Simulation summary

Formula & Symmetry & Case & Method & Remark & Surface energy [J/m²] \\
\hline
Cs3AgI2 & Cmcm & (101) surface & r2SCAN & - & 0.10 \\
MgHgSe2 & Pmn21 & (010) surface & r2SCAN+rVV10 & - & 0.32 \\
Co$_{3}$Ge$_{3}$Mo$_{2}$Sc(010) slab & #44 & ISPIN = 1 & r2SCAN+rVV10 & may be polar & 2.61 \\
Co$_{3}$Si(311) slab & #225 & - & r2SCAN & - & 2.44 \\
H$_{8}$HfSc$_{3}$(010) slab & #65 & - & r2SCAN & - & 1.42 \\
C$_{2}$Hf$_{2}$NTa(103) slab & #71 & - & r2SCAN & - & 1.80 \\
In8SbAs7 & F-43m & (100) surface & r2SCAN+rVV10 & - & 0.81 \\
Cu2MgSnS4 & I-4 & (112) surface & r2SCAN+rVV10 & may be polar & 0.70 \\
Cs8O(N3)3(SeO4)F & P1 & (01-1) surface & r2SCAN+rVV10 & perhaps lowered by a distortion & 0.25 \\
Ge$_{2}$K$_{2}$LiRbSi$_{2}$(001) slab & #62 & - & r2SCAN & - & 0.26 \\
GaIrMn$_{4}$(211) slab & #11 & - & r2SCAN & - & 1.53 \\
MgN$_{5}$SrYZr$_{2}$(0001) slab & #160 & - & r2SCAN & may be polar & 1.68 \\
AsF$_{6}$Li(0001) slab & #148 & - & r2SCAN & - & 0.26 \\
Re3Si & R-3c & (11-20) surface & PBEsol & - & 2.66 \\
RuRe2O6 & P42/mnm & (103) surface & r2SCAN & - & 1.32 \\
MgTe & P-3m1 & (01-14) surface & r2SCAN+rVV10 & - & 0.13 \\